VCaSiO₄ [#62] by r2SCAN meta-GGA → bulk modulus 117 GPa
NbBe3 [R-3m] by r2SCAN+rVV10 → bulk modulus 160 GPa
Mg₃Sr₂Se₅ [#10] by r2SCAN+rVV10 → bulk modulus 41 GPa
Ga₂CuLi₄SbS₈ [#111] by r2SCAN+rVV10 → bulk modulus 51 GPa
SrPdO3 [Pnma] by r2SCAN+rVV10 → bulk modulus 132 GPa
YI3 [R-3] by r2SCAN+rVV10 → bulk modulus 12 GPa
Al₄BeB₂O₁₀ [#2] by r2SCAN meta-GGA → bulk modulus 244 GPa
BaSc3O5 [Cmcm] by r2SCAN meta-GGA → bulk modulus 152 GPa
PdPtSe2 [P42/m] by r2SCAN+rVV10 → bulk modulus 124 GPa
Co₈Ge [#59] by r2SCAN meta-GGA → bulk modulus 182 GPa
Cu₂Ti₂GeSi [#31] by r2SCAN meta-GGA → bulk modulus 154 GPa
Zn14InGa3O20 [P2/m] by GGA-PBEsol → bulk modulus 154 GPa
Ca₁₅Ge₈SiO₃₂ [#1] by r2SCAN meta-GGA → bulk modulus 86 GPa
TiAl₃NiY₃O₁₂ [#206] by r2SCAN meta-GGA → bulk modulus 178 GPa
Se₄S [#5] by r2SCAN meta-GGA → bulk modulus 13 GPa
MgCaS₂ [#59] by r2SCAN meta-GGA → bulk modulus 69 GPa
Cd4ZnBe3S8 [P-4] by r2SCAN+rVV10 → bulk modulus 77 GPa
Al₇RbO₂N₆ [#36] by r2SCAN+rVV10 → bulk modulus 137 GPa
Mg₆K₅CsF₁₈ [#63] by r2SCAN+rVV10 → bulk modulus 72 GPa
Ag₃SF [#2] by r2SCAN+rVV10 → bulk modulus 75 GPa
Ba10Bi4O3 [I4/mmm] by r2SCAN+rVV10 → bulk modulus 39 GPa
TiHfC [#216] by r2SCAN meta-GGA → bulk modulus 146 GPa
Cu₅Y₃ [#189] by r2SCAN meta-GGA → bulk modulus 66 GPa
Fe₁₆ZrHf₃Sc₄ [#215] by r2SCAN meta-GGA → bulk modulus 136 GPa